- A15 Nb₃Al(100) slab in Pm3̄n, outermost layer half a plane of Nb, subsurface Nb₂Al: r2SCAN meta-GGA outer atoms move out from slab middle (Nb) -0.11 Å
- rhombohedral FeF₃(101̄4) slab in R3̄c, outermost layer F, subsurface FeF: r²SCAN+U outer atoms move out from slab middle (F) 0.43 Å
- intermetallic Y₃Pt(001) slab in Pnma, outermost layer Pt, subsurface Y: r2SCAN meta-GGA outer atoms move out from slab middle (Pt) -0.71 Å
- lanthanum molybdenum oxide La₂Mo₃O₁₂ in C2/c, (110)-oriented surface, outermost layer O, subsurface half a plane of O, MoO, half a plane of O and O: r2SCAN meta-GGA outer atoms move out from slab middle (O) 0.07 Å
- intermetallic Sc₂Ni₂Sn(100) slab in P4/mbm, outermost layer Sc, subsurface Ni: r2SCAN meta-GGA outer atoms move out from slab middle (Sc) -0.17 Å
- titanium boride TiB in Pnma, (001)-oriented surface, outermost layer B, subsurface Ti: r2SCAN meta-GGA outer atoms move out from slab middle (B) -0.32 Å
- Ba3MgSb2O9 in P63/mmc, (0001) surface, ending in half a plane of Mg over BaO3: r2SCAN meta-GGA outer atoms move out from slab middle (Mg) -0.53 Å
- columbite-type NiV₂O₆(100) slab, outermost layer O, subsurface V: r²SCAN+U outer atoms move out from slab middle (O) -0.07 Å
- bismuth tantalum oxide Bi₄Ta₂O₁₁ in P1̄, (010)-oriented surface, outermost layer BiO, subsurface O: r2SCAN meta-GGA outer atoms move out from slab middle (O) -0.07 Å, outer atoms move out from slab middle (Bi) -0.27 Å
- Fe(BF4)2 in C2/m, (110) surface, ending in F over F and B: r²SCAN+U+rVV10 outer atoms move out from slab middle (F) -0.01 Å
- barium nickel germanide BaNi₂Ge in Pmmn, (001)-oriented surface, outermost layer Ba, subsurface Ni₂Ge: r2SCAN meta-GGA outer atoms move out from slab middle (Ba) -0.13 Å
- intermetallic BaCaAu₃(010) slab in Cmcm, outermost layer Ca, subsurface Au: r2SCAN meta-GGA outer atoms move out from slab middle (Ca) -0.05 Å
- Ta₃GeN(100) slab in Cmcm, outermost layer Ta₃GeN, subsurface Ta₃GeN: r2SCAN meta-GGA outer atoms move out from slab middle (N) -0.18 Å, outer atoms move out from slab middle (Ge) 0.32 Å
- zirconium iodide ZrI₃ in P6₃/mcm, (213̄0)-oriented surface, outermost layer 0.5 I (out of ZrI), subsurface half a plane of I, half a plane of I, ZrI₀.₅ (out of ZrI) and I: r²SCAN+rVV10 outer atoms move out from slab middle (I) 0.00 Å
- M-YTaO₄(110) slab, outermost layer YO, subsurface O: r2SCAN meta-GGA outer atoms move out from slab middle (O) 0.16 Å, outer atoms move out from slab middle (Y) -0.30 Å
- intermetallic TiCrAl₆(112) slab in P4/mmm, outermost layer TiCrAl₆, subsurface TiCrAl₆: r2SCAN meta-GGA outer atoms move out from slab middle (Ti) -0.07 Å, outer atoms move out from slab middle (Cr) -0.03 Å
- Y₂Mn₂B₂C(001) slab in C2/m, outermost layer Y, subsurface B: r2SCAN meta-GGA outer atoms move out from slab middle (Y) -0.05 Å
- Zr₅C₄O(101̄10) slab in R3̄m, outermost layer Zr₅C₄O, subsurface Zr₅C₄O: r2SCAN meta-GGA outer atoms move out from slab middle (C) 0.00 Å, outer atoms move out from slab middle (O) -0.07 Å
- intermetallic Zr₅CuSn₃(101̄0) slab in P6₃/mcm, outermost layer Sn, subsurface Zr: r2SCAN meta-GGA outer atoms move out from slab middle (Sn) 0.03 Å
- Sr₆CaZr(BO₃)₆(112̄0) slab in R3̄, outermost layer O, subsurface half a plane of Sr and Sr: r2SCAN meta-GGA outer atoms move out from slab middle (O) -0.05 Å
- LaCo₂AsN(001) slab in Cmcm, outermost layer half a plane of LaAs, subsurface Co: r2SCAN meta-GGA outer atoms move out from slab middle (La) -0.05 Å, outer atoms move out from slab middle (As) 0.11 Å
- Co2TiSi in Fm-3m, (110) surface, ending in Co2TiSi over Co2TiSi: r2SCAN meta-GGA outer atoms move out from slab middle (Co) -0.13 Å, outer atoms move out from slab middle (Ti) 0.08 Å, outer atoms move out from slab middle (Si) -0.03 Å
- intermetallic VAu₅(110) slab in Cmmm, outermost layer half a plane of Au, subsurface Au and Au: r2SCAN meta-GGA outer atoms move out from slab middle (Au) -0.20 Å
- Ba₃Bi₂Te₂S₄(0001) slab in R3̄m, outermost layer Te, subsurface Bi: r²SCAN+rVV10 outer atoms move out from slab middle (Te) 0.00 Å